Crystal & Space group & Theory & Energy separation ΔE to the next valence band [eV] \\
\hline
K3GaSb2 & Ibam & r2SCAN+rVV10 & 0.00 \\